DFT results

B2 ScCu (Pm-3m), (110) surface | DFT-r2SCAN | E$_{vac}$ − E$_{F}$: 3.60 eV
Ruddlesden–Popper Sr$_{4}$V$_{3}$O$_{10}$, (001) surface | DFT-r2SCAN | E$_{vac}$ − E$_{F}$: 1.86 eV
Nd$_{5}$Ir$_{2}$ (C2/c), (111) surface | DFT-r2SCAN | E$_{vac}$ − E$_{F}$: 2.66 eV
TaNb$_{2}$B$_{4}$ (Immm), (001) surface | DFT-r2SCAN | E$_{vac}$ − E$_{F}$: 3.96 eV
Hf$_{3}$Se$_{2}$ (I4/mmm), (001) surface | rev-vdW-DF2 | E$_{vac}$ − E$_{F}$: 4.18 eV
Ca$_{3}$Au$_{3}$In (Cmcm), (130) surface | DFT-r2SCAN | E$_{vac}$ − E$_{F}$: 3.33 eV
Zr$_{3}$O (R32), (10$\bar{1}$0) surface | DFT-r2SCAN | E$_{vac}$ − E$_{F}$: 3.10 eV
kotulskite (PdTe), (20$\bar{2}$1) surface | DFT (LDA) | E$_{vac}$ − E$_{F}$: 4.94 eV
DySe$_{2}$ (P4/nmm), (001) surface | r2SCAN+rVV10 | E$_{vac}$ − E$_{F}$: 5.24 eV
CaGa$_{5}$ (P6/mmm), (21$\bar{3}$0) surface | r2SCAN+rVV10 | E$_{vac}$ − E$_{F}$: 3.94 eV
La$_{2}$InO$_{2}$ (I4/mmm), (105) surface | DFT-PBEsol | E$_{vac}$ − E$_{F}$: 2.71 eV
Zr$_{2}$Ti$_{3}$Ge$_{4}$ (P2$_{1}$/c), (11$\bar{3}$) surface | DFT-r2SCAN | E$_{vac}$ − E$_{F}$: 3.86 eV
A15 W, (211) surface | DFT-r2SCAN | E$_{vac}$ − E$_{F}$: 4.50 eV [measured: W (Im-3m): work function 4.5 eV ((211) face, photoelectric)]
MgTi$_{2}$O$_{4}$ (Cmcm), (130) surface | DFT-r2SCAN | E$_{vac}$ − E$_{F}$: 1.97 eV
GaZr$_{3}$N$_{2}$ (P6$_{3}$/mmc), (10$\bar{1}$0) surface | DFT-r2SCAN | E$_{vac}$ − E$_{F}$: 3.24 eV
Sc$_{2}$Pt$_{3}$Si$_{5}$ (Cmc2$_{1}$), (010) surface | DFT-r2SCAN | E$_{vac}$ − E$_{F}$: 4.37 eV
SrPd$_{6}$HgBi$_{4}$ (P$\bar{1}$), (11$\bar{1}$) surface | DFT-r2SCAN | E$_{vac}$ − E$_{F}$: 3.89 eV
Cr2B (I4/mcm), (312) surface, no spin | DFT-r2SCAN | E$_{vac}$ − E$_{F}$: 4.59 eV [measured: Cr2B (phase not stated): work function 2.58 eV (298 K)]
Ti$_{3}$Sn (Cmcm), (221) surface | DFT-r2SCAN | E$_{vac}$ − E$_{F}$: 3.99 eV
beta-DyAl$_{3}$, (01$\bar{1}$5) surface | DFT-r2SCAN | E$_{vac}$ − E$_{F}$: 4.20 eV
ZrGa$_{3}$ (Pm$\bar{3}$m), (111) surface | r2SCAN+rVV10 | E$_{vac}$ − E$_{F}$: 4.32 eV
Nd$_{2}$Nb$_{3}$Si$_{4}$ (Pnma), (011) surface | DFT-r2SCAN | E$_{vac}$ − E$_{F}$: 3.28 eV
W$_{2}$Si (Fddd), (133) surface | DFT-r2SCAN | E$_{vac}$ − E$_{F}$: 4.39 eV
BaPd$_{3}$Au$_{2}$ (Cmmm), (041) surface | DFT-r2SCAN | E$_{vac}$ − E$_{F}$: 3.68 eV